DFT results

Task: estimate the DFT-r2SCAN result for a (110)-oriented surface of Y<sub>2</sub>(SeO<sub>3</sub>)<sub>2</sub>(SeO<sub>4</sub>) [C2/c].
Answer: E<sub>surf</sub> 0.40 J/m²

Task: estimate the DFT-r2SCAN result for a (11-2)-oriented surface of NaSr<sub>2</sub>AlP<sub>3</sub> [C2/m].
Answer: E<sub>surf</sub> 0.76 J/m²

Task: estimate the DFT-r2SCAN result for a (10-11)-oriented surface of V<sub>2</sub>Cu<sub>3</sub>Sb<sub>4</sub> [P6<sub>3</sub>/mmc].
Answer: E<sub>surf</sub> 0.95 J/m²

Q: What does DFT-r2SCAN give for the (011) surface of Ca2Al2O5 [Ima2] (remark: may be polar)?
A: The E<sub>surf</sub> is 1.70 J/m².

Task: estimate the DFT-r2SCAN result for a (110)-oriented surface of RuSn [P2<sub>1</sub>3].
Answer: E<sub>surf</sub> 1.50 J/m²

Task: estimate the DFT-r2SCAN result for a (10-17)-oriented surface of RbScS<sub>2</sub> [R-3m].
Answer: E<sub>surf</sub> 0.42 J/m²

Task: estimate the DFT-r2SCAN result for a (210)-oriented surface of ScIrO<sub>4</sub> [P2<sub>1</sub>/c].
Answer: E<sub>surf</sub> 1.44 J/m²

Task: estimate the DFT-r2SCAN result for a (101)-oriented surface of CsCu<sub>4</sub>S<sub>3</sub> [P4/mmm].
Answer: E<sub>surf</sub> 0.28 J/m²